DFT results

formula  space group  system  theory  remark  result
free-standing (112) slab of tetragonal (P42/nmc) HfO2 with 6 cation layers  -  indexed with a = 3.6 Å, b = 3.6 Å, c = 5.2 Å, no adsorbates, symmetry imposed  HSE06 on r2SCAN+rVV10 geometries  not checked against measurements; keeps its phase only while its symmetry is held; the k-mesh can miss a band edge  electron affinity E_vac − EC (bulk EC, avg. of both faces) 0.75 eV
SiO2(101) (α-cristobalite, single SiOH: 4.9 nm⁻²)  -  C atom (in C7H19HfN2O; bonded to 3 H and N; 3.1 Å above the adsorbate-free surface's top heavy atom) of the adsorbed product of the step O-Hf(NEtMe)3* + MeOH → O-Hf(NEtMe)2(OMe)* + HNEtMe (earlier: Hf(NEtMe)4 binds at O-H and loses NEtMe as HNEtMe), surface concentration Γ = 0.61 nm⁻²  HSE06 ΔSCF on r2SCAN+rVV10 geometries  its lab check passed, but had no case like this; the product may have lower forms  EB(C 1s) (adsorbate-free surface E_vac = 0, calibrated to one experimental line) 291.12 eV
diamond cubic Si  Fd-3m  Au on Si's site next to C on Si's site, charge -1, spin 1, about C3v symmetry, nucleus: Si with 4 Si at 2.35 to 2.37 Å, 3.82 Å from the atom with the most spin, mean of 6 alike  hybrid DFT (HSE06)  -  spin density integrated over the atom's Voronoi cell 0.043 electrons; s-orbital spin population in the atom's PAW sphere 0.003 electrons; p-projected spin magnetization within the atom's PAW sphere 0.009 electrons; Nd↑ − Nd↓ in the atom's PAW sphere 0.004 electrons
La replacing Si in the Mo(110) / a-SiO2 / Mo(110) stack with 1.8 O atoms per nm² in excess  -  N = 8.9×10¹³ cm⁻², a-SiO2 site coordinated to 4 O, 7.2 Å from the electrode's outermost plane at interface 1  LAK  one site in one model  Bader electron transfer from the defect to the electrode 0.07; Bader charge on La 2.24 e
4H-SiC (P63mc) with N on 6.25% of the Si sites (3.0×10²¹ cm⁻³)  -  periodic array of neutral dopants, site beside 4 C (quasi-cubic), at the undoped r2SCAN lattice, site symmetry m, no spin-orbit coupling  TASK on r2SCAN geometries  not checked against measurements; another form is close in energy, and other methods may prefer it; the valence band edge is ill-defined  computed mean energy of the lowest minority-spin impurity band in the gap (above the valence band edge) 0.17 eV; computed bottom of the lowest minority-spin impurity band in the gap (above the valence band edge) -0.64 eV; computed top of the lowest minority-spin impurity band in the gap (above the valence band edge) 0.73 eV; electron occupation of the lowest spin-down (minority) impurity band in the gap 100 %; share on N of the lowest minority-spin impurity band in the gap 12 %; fraction of the lowest minority-spin in-gap impurity band localized on the neighbors of N 40 %
amorphous InGaZnO4  -  Zn atom (neighbours O at 2.04, 2.06, 2.14 and 2.25 Å; H at 1.80 Å; nearest metal Zn at 2.74 Å; 1.8 Å from the defect) at an O vacancy holding one H (charge +1; as H on metal; the missing O was bonded to 1 In and 3 Zn; nearest metals Zn at 1.9 Å, Zn at 2.0 Å, In at 2.0 Å, Zn at 2.8 Å and Zn at 3.3 Å)  HSE06 ΔSCF on r2SCAN geometries  not checked against measurements; a learned potential made the glass; includes a lasting rearrangement of the glass; without the cell's charged background, about 0.2 eV higher per unit of positive charge  Zn 2p core-level binding energy shift relative to the Zn average in the defect-free film 0.59 eV
Cu  Fm-3m, No. 225  free-standing [110] NW (diameter 1.02 nm), longitudinal transport at 300 K, 18 atoms per period  RPBE on rescaled r2SCAN geometries  not checked against measurements  ballistic electrical conductance for a chemical potential shift of -0.2 eV 12.7 G₀; ballistic electrical conductance for a chemical potential shift of -0.1 eV 11.5 G₀; ballistic electrical conductance for a chemical potential shift of +0.1 eV 11.6 G₀; ballistic electrical conductance for a chemical potential shift of +0.2 eV 11.6 G₀
gaseous As(vinyl)3  -  name: trivinylarsine  binary-encounter-Bethe (BEB) theory on Hartree-Fock orbitals with an ωB97M-V threshold  not checked against measurements  total electron-impact ionization cross section at 70 eV 18.3 Å²; total electron-impact ionization cross section at 100 eV 17.6 Å²; total electron-impact ionization cross section at 200 eV 13.6 Å²; total electron-impact ionization cross section at 500 eV 7.82 Å²; total electron-impact ionization cross section at 1000 eV 4.70 Å²
β-Si3N4(0001) surface with 6.0 NH2 and 6.0 NH groups per nm²  -  O atom (in a molecule with no bond to the surface; bonded to H and C; donating an H bond to N) of intact adsorbed acetic acid, surface concentration Γ = 0.67 nm⁻²  r2SCAN ΔSCF on r2SCAN+rVV10 geometries  not checked against measurements  BE(O 1s) − BE(O 1s of O bonded to H and C in gaseous AcOH) -3.36 eV; initial-state part of the O 1s shift (relative to O bonded to H and C in gaseous AcOH) -1.69 eV; final-state (screening) part of the O 1s shift (relative to O bonded to H and C in gaseous AcOH) -1.67 eV
bare (0001)-oriented ruthenium surface  -  C atom (bonded to 3 H and N; one of 8 alike) of intact adsorbed Zr(NMe2)4, surface concentration Γ = 0.99 nm⁻²  PBEsol ΔSCF on r2SCAN+rVV10 geometries  its lab check passed, but had no case like this  binding energy Eb of the carbon 1s level with respect to the Fermi energy after calibration to one experimental line 285.35 eV
the gas-phase dissociation Ge2H6 → GeH3 + GeH3  -  -  ωB97M-V//ωB97X-D3(BJ)  not checked against measurements  dissociation energy at 0 K 2.90 eV
V_C near the interface of SiO2 on the polar faces of 4H-SiC  -  interface 2: SiO2 on the (000-1) C-polar face of 4H-SiC, site 0.6 Å into the 4H-SiC, 4 Si neighbours  hybrid DFT (HSE06)  one site in one model  total spin magnetisation in charge state -2 0.00 μ_B; d_min(Si–Si) across the vacancy, q = -2 2.35 angstrom
gas-phase formation of a rearranged NiPr2⁺ ion via e⁻ + SnH3(NiPr2) → SnH3 + NiPr2⁺ + 2e⁻  -  -  B2GP-PLYP-D3(BJ)//ωB97X-D3(BJ)  not checked against measurements  thermodynamic threshold (T = 0 K) 7.62 eV
clean (111)-oriented platinum surface  -  one impact of a neutral 4 eV Xe atom, incidence angle 45° from the surface normal, impact parameters 1.63 and 1.95 Å to two top-layer Pt atoms, slab at 0 K, depth measured from the topmost host atom, positive inward  r2SCAN molecular dynamics  one trajectory, not a mean  potential energy change at 159.9 fs 1.65 eV; potential energy change at 171.9 fs 1.62 eV; potential energy change at 243.9 fs 1.07 eV; potential energy change at 315.9 fs 0.90 eV; potential energy change at 387.9 fs 0.44 eV; potential energy change at 459.9 fs 0.66 eV
CN on Ir(211)  -  -  rev-vdW-DF2  -  shortest interfacial C–Ir bond, adsorbate C to surface Ir 2.06 angstrom; shortest interfacial N–Ir bond, adsorbate N to surface Ir 2.07 angstrom; d(C–N) in the adsorbate 1.34 angstrom
non-crystalline AlN  -  one N2 molecule, energetically preferred site in one glass model, centered 1.93 Å from the nearest atom of the unperturbed network, closest approach N–Al at 2.11 Å  rev-vdW-DF2 on r2SCAN+rVV10 geometries  not checked against measurements; a learned potential made the glass; bonds of the glass change; for the intact gas, which may also react with the glass; the gas is partly an ion, which semilocal DFT favours  incorporation energy relative to the isolated gas species (negative if bound) 1.70 eV
amorphous In-Ga-Zn-O (In:Ga:Zn = 4:2:3)  -  In atom (bonded to 5 O; 2.71 Å from the defect) at interstitial H (charge +1; as a hydroxyl; nearest metals Ga at 2.4 Å, Zn at 2.5 Å, In at 2.5 Å, Zn at 2.7 Å and In at 2.7 Å)  HSE06 on r2SCAN geometries  such values missed their lab check, which had only other elements; a learned potential made the glass; the sign means little, as η is near 1  ¹¹⁵In NQCC (C_Q) -209 MHz
bare CoSi2(111), ending in a Si-Co-Si trilayer  -  N atom (bonded to 2 C and Si, and to Si of the surface) of intact adsorbed SiMe3(NMe2), coverage 0.91 per nm²  r2SCAN ΔSCF on r2SCAN+rVV10 geometries  not checked against measurements  shift in nitrogen 1s binding energy, after adding the work function of the surface without adsorbate, from that of N bonded to 2 C and one Si in N,N-dimethyltrimethylsilylamine vapour 1.14 eV; initial-state contribution to the N 1s core-level shift relative to N bonded to 2 C and Si in gas-phase SiMe3(NMe2), with the work function of the adsorbate-free surface added 3.74 eV; N 1s final-state shift relative to N bonded to 2 C and Si in gas-phase DMATMS (vacuum-referenced by adding the adsorbate-free surface's work function) -2.60 eV
fragmentation of surface-bound SiCl into adsorbed Cl and Si atoms on the Ni-terminated (100) facet of δ-Ni2Si (Miller indices for b < a < c)  -  -  harmonic transition-state theory on r2SCAN+rVV10//rev-vdW-DF2  the same calculation in rev-vdW-DF2 missed its lab check on barriers; the saddle is mainly another motion than the bond's breaking  log10 of the forward rate constant in s⁻¹ at 200 °C 9.0; log10 of the forward rate constant in s⁻¹ at 300 °C 9.6; log10 of the forward rate constant in s⁻¹ at 400 °C 10.0
the aqueous cleavage of the Ge-Ge bond of GeH(GeH3)(OH)-GeH3 (a cluster model of germanium) by HF  -  3 further explicit waters, etchant at 1 mol/L, an alternative to the lowest path found, direct path with no adduct  ωB97M-V/C-PCM//B3LYP-D4  this method missed its lab check; ωB97M-V's barriers for Ge and SiGe are far above those from measured etch rates  Gibbs free energy barrier at 25 °C (largest rise from the reactants or any preceding minimum) 152.2 kJ/mol
Al-terminated D022 Al3Nb(001) with a flat, clean surface  -  primitive 2D unit cell of the surface  LAK + Boltzmann transport  the same calculation in r2SCAN missed its lab check on pure metals  fraction of drift momentum lost in surface scattering, 1 - p (0 if specular) 0.020; Δρ·d per surface, thick-film limit 2.94 μΩ cm nm; 1 - p, unrelaxed (0 for a specular surface) 0.023; (ρ_film − ρ0)·t/2 for a thick film with two identical, totally diffuse surfaces 147.48 μΩ cm nm
Mg at the coincidence interface of Cu(111) with Ru(0001)  -  one solute atom per 0.72 nm², matched at 13:12 surface cells, rotated by 16.1°, Ru strained by -2.7% and -2.7%  DFT (r2SCAN)  this method missed its lab check; an idealized interface, with no sites tried inside the Ru; the conductor would break within itself first  Rice-Wang change in work of separation per solute atom, solute on the Cu fracture surface (negative if embrittling) -0.38 eV; W_sep(segregated) − W_sep(clean), solute on the Cu free surface -0.08 J m⁻²
θ-Al2O3  C2/m  N on O's site next to a vacancy of Al, in its lowest form at each charge  DD-r2SCAN  the supercell may bias an open shell's anisotropy; not checked against measurements  formation energy shift per percent of tensile biaxial (001) strain, q = +1, at EF = EV 104 meV/%; slope of defect formation energy vs. tensile strain, uniaxial stress along [100], charge +1, Fermi level at the valence band edge 44 meV/%
beta-CSi  -  interstitial Au (Au_i) diffusion, path: the lowest for long-range travel, charge +1  DFT (r2SCAN)  not checked against measurements  migration barrier at a hydrostatic volumetric strain of -1.5% 1.782 eV; migration barrier at a hydrostatic volumetric strain of +1.5% 1.694 eV; migration energy at -2% biaxial strain in the (001) plane for the most favorable orientation 1.739 eV; migration energy at +2% biaxial strain in the (001) plane for the most favorable orientation 1.601 eV; minimum hopping barrier among orientations at ε = -1% under uniaxial stress σ ∥ [110] 1.651 eV; minimum hopping barrier among orientations at ε = +1% under uniaxial stress σ ∥ [110] 1.585 eV